[rev-vdW-DF2] SiH4 on the bare molybdenum (110) surface, coverage 0.89 per nm², reacted: split into SiH (on Mo) and 3 × H (on Mo), 3 Si-H bonds opened (remark: the same calculation in r2SCAN+rVV10 missed its lab check; other products may be lower): E_ads for reactive adsorption from the gas phase (negative if exothermic) = -2.83 eV
[rev-vdW-DF2//r2SCAN+rVV10] CF on clean Si(100)-p(2×2) with buckled dimers, coverage 0.85 per nm², reacted: split into C (on Si) and F (on Si), 1 C-F bond opened (remark: the same calculation in r2SCAN+rVV10 missed its lab check; other products may be lower): E_ads for reactive adsorption from the gas phase (negative if exothermic) = -5.58 eV
[rev-vdW-DF2] CF2 on the bare cobalt (0001) surface, coverage 1.19 per nm², reacted: split into CF (on Co) and F (on Co), 1 C-F bond opened (remark: the same calculation in r2SCAN+rVV10 missed its lab check; other products may be lower): E_ads for reactive adsorption from the gas phase (negative if exothermic) = -3.42 eV
[r2SCAN+rVV10] diethylzinc (DEZ) adsorbed on a bare Ir(111) slab, coverage 0.98 per nm², reacted: split into ZnC2H5 (on Ir) and C2H5 (on Ir), 1 Zn-C bond opened (remark: this method missed its lab check): E_ads for reactive adsorption from the gas phase (negative if exothermic) = -2.87 eV